Simulation summary

Ca<sub>2</sub>ScNbO<sub>6</sub> [R3, rhombohedral]; r²SCAN, of the electrons alone, at long wavelengths; birefringence: 0.038; index of refraction (n): 2.098
DyVO4 [I41/a]; r²SCAN, of the electrons alone, at long wavelengths; birefringence: 0.098; index of refraction (n): 2.153
PbGeTe<sub>2</sub> [R3m, rhombohedral]; r²SCAN, of the electrons alone, at long wavelengths; birefringence: 0.244; index of refraction (n): 5.592
delafossite LuAgO<sub>2</sub>; r²SCANh, of the electrons alone, at long wavelengths; birefringence: 0.064; index of refraction (n): 2.124
Bi<sub>4</sub>Sb<sub>2</sub>O<sub>9</sub> [Aem2, orthorhombic]; r²SCAN, of the electrons alone, at long wavelengths; birefringence: 0.160; index of refraction (n): 2.463
Al2WO6 [P6/mcc]; r²SCAN0, of the electrons alone, at long wavelengths; birefringence: 0.142; index of refraction (n): 1.619
LiSrCuSiS4 [Pc]; r²SCAN, of the electrons alone, at long wavelengths; birefringence: 0.030; index of refraction (n): 2.229
AcN [P6<sub>3</sub>mc, hexagonal]; r²SCAN, of the electrons alone, at long wavelengths; birefringence: 0.031; index of refraction (n): 2.513